Simulation summary

Calculations on Ba3Sr2Au4 in C2/m with r2SCAN yield a states at the Fermi level per eV per atom of its element (Ba 5d) of 0.73, a states at the Fermi level per eV per atom of its element (Sr 4d) of 0.55 and a states at the Fermi level per eV per atom of its element (Au 5d) of 0.021. Calculations on LiCu3MnS4 in P-43m with r2SCAN yield a states at the Fermi level per eV per atom of its element (Cu 3d) of 0.34, a states at the Fermi level per eV per atom of its element (Mn 3d) of 0.76 and a states at the Fermi level per eV per atom of its element (S 3p) of 0.47. Calculations on IrCo3Hf2 in R-3m, #166 with r2SCAN yield a states at the Fermi level per eV per atom of its element (Hf 5d) of 0.50, a states at the Fermi level per eV per atom of its element (Co 3d) of 0.61 and a states at the Fermi level per eV per atom of its element (Ir 5d) of 0.26. Calculations on Zr3TaPd12 in P4/mmm with r2SCAN yield a states at the Fermi level per eV per atom of its element (Zr 4d) of 0.73, a states at the Fermi level per eV per atom of its element (Ta 5d) of 2.77 and a states at the Fermi level per eV per atom of its element (Pd 4d) of 0.15. Calculations on SnZrPo in P4/nmm, #129 with r2SCAN+rVV10 yield a states at the Fermi level per eV per atom of its element (Zr 4d) of 0.40, a states at the Fermi level per eV per atom of its element (Sn 5s) of 0.011, a states at the Fermi level per eV per atom of its element (Sn 5p) of 0.068 and a states at the Fermi level per eV per atom of its element (Po 6p) of 0.040. Calculations on RuMn2Hf3 in Cmmm, #65 with r2SCAN yield a states at the Fermi level per eV per atom of its element (Hf 5d) of 0.32, a states at the Fermi level per eV per atom of its element (Mn 3d) of 0.68 and a states at the Fermi level per eV per atom of its element (Ru 4d) of 0.19. With r2SCAN, we obtain for Tb3Rh4Ge13 in Pm-3n a states at the Fermi level per eV per atom of its element (Tb 5d) of 0.27, a states at the Fermi level per eV per atom of its element (Rh 4d) of 0.19, a states at the Fermi level per eV per atom of its element (Ge 4s) of 0.039 and a states at the Fermi level per eV per atom of its element (Ge 4p) of 0.23. Calculations on BaGaBi3 in Pmn21 with r2SCAN+rVV10 yield a states at the Fermi level per eV per atom of its element (Ba 5d) of 0.42, a states at the Fermi level per eV per atom of its element (Ga 4s) of 0.13, a states at the Fermi level per eV per atom of its element (Ga 4p) of 0.22, a states at the Fermi level per eV per atom of its element (Bi 6s) of 0.042 and a states at the Fermi level per eV per atom of its element (Bi 6p) of 0.52. Calculations on CuY2Si3 in P6/mmm, #191 with r2SCAN yield a states at the Fermi level per eV per atom of its element (Y 4d) of 0.63, a states at the Fermi level per eV per atom of its element (Cu 3d) of 0.084 and a states at the Fermi level per eV per atom of its element (Si 3p) of 0.092. With r2SCAN+rVV10, we obtain for Ag4Ba2Sb3As in P-4m2, #115 a states at the Fermi level per eV per atom of its element (Ba 5d) of 0.23, a states at the Fermi level per eV per atom of its element (Ag 4d) of 0.11, a states at the Fermi level per eV per atom of its element (Sb 5s) of 0.021, a states at the Fermi level per eV per atom of its element (Sb 5p) of 0.63, a states at the Fermi level per eV per atom of its element (As 4s) of 0.039 and a states at the Fermi level per eV per atom of its element (As 4p) of 0.56. With r2SCAN, we obtain for AlCu4Zr5 in P4/mmm, #123 a states at the Fermi level per eV per atom of its element (Zr 4d) of 0.90, a states at the Fermi level per eV per atom of its element (Cu 3d) of 0.12 and a states at the Fermi level per eV per atom of its element (Al 3p) of 0.15. With r2SCAN, we obtain for Zn11In in I41/amd a states at the Fermi level per eV per atom of its element (Zn 3d) of 0.005, a states at the Fermi level per eV per atom of its element (In 5s) of 0.099 and a states at the Fermi level per eV per atom of its element (In 5p) of 0.23.